Calculated properties

CsZnCrSe3 (P21/m) | r²SCAN+rVV10 | saturation magnetization: 0.22 T
orthorhombic YScCr<sub>2</sub>O<sub>8</sub> (No. 22) | r²SCAN+U | m<sub>e</sub>*: 3.90 m_0